Calculated properties

We ran HSE06 hybrid DFT on monoclinic ordered LaAl$_{0.5}$Ga$_{0.5}$ [Pm, No. 6] and found that its cell volume per atom is 29 Å³/atom.
When orthorhombic PbSi$_{7}$C$_{2}$Ge$_{6}$ [Imm2, No. 44] is calculated with MACE-MPA-0 (machine-learned potential), the cell volume per atom is 20 Å³/atom.
When trigonal ordered CdBeS$_{0.5}$Te$_{1.5}$ [P3m1, No. 156] is calculated with DFT (PBEsol), the calculated electronic band gap is 0.4 eV.
When tetragonal IrPt$_{2}$Zn [P4/mmm, No. 123] is calculated with PET-MAD-S 1.6 (machine-learned potential), the C$_{44}$ is 110.0 GPa, the Poisson's ratio (Voigt–Reuss–Hill average) is 0.337, the polycrystalline longitudinal sound velocity is 4.294 km s⁻¹, the transverse sound velocity v$_{t}$ of the polycrystalline aggregate is 2.132 km s⁻¹ and the θ$_{D}$ from elastic constants is 291.6 K.